## SnZrHf4N8 (Amm2)
HSE06 hybrid DFT results
remark: doubtful: the cell and its end members may not have kept one structure
ΔE_mix vs. Cmcm Hf2ZrN4 and Cmcm Hf2SnN4: -7.323 meV atom⁻¹